{"compound": "InGa3N4", "space_group": "R3m", "system": "+2.25% shear strain between [1-100] and [11-20]", "method": "PBEsol", "softest optical mode frequency at q = 0 (negative if unstable) [1/cm]": 73.54}
{"compound": "Ga3Al3N2As4", "space_group": "P3m1", "system": "on the lattice of In3Al3N2As4", "method": "HSE06", "theoretical energy gap [eV]": 0.00}
{"compound": "Cd2Zr3O8", "space_group": "C2/m", "method": "HSE06", "theoretical minimum direct band gap [eV]": 4.951, "VRH shear modulus G [GPa]": 36.26, "modulus of elasticity (Hill average) [GPa]": 99.12, "Poisson's ratio νH in the Hill approximation": 0.367, "polycrystalline longitudinal sound velocity [km s⁻¹]": 5.524, "isotropic aggregate VS [km s⁻¹]": 2.534}
{"compound": "Rb2TlPO4", "space_group": "I-42m", "method": "HSEsol", "remark": "without LO-TO splitting", "highest optical phonon frequency at Γ [1/cm]": 1007}
{"compound": "NaCl-type indium monotelluride", "method": "TM", "DOS near EF (about ±0.4 eV) [states/eV per atom]": 0.408}
{"compound": "Sc2AsSe", "space_group": "P4/mmm", "method": "HSE06", "remark": "doubtful: it includes the strain energy of another functional's geometry", "E_f [eV per atom]": -1.73}
{"compound": "MgZn6O7", "space_group": "R3m", "method": "PBEsol", "remark": "without LO-TO splitting", "highest optical phonon frequency at Γ [1/cm]": 609}
{"compound": "Au2Ca2BiSb", "space_group": "P-4m2", "method": "HSEsol", "DOS near EF (about ±0.4 eV) [states/eV per atom]": 0.050, "max. Γ phonon freq. (computed cell) [1/cm]": 206.9}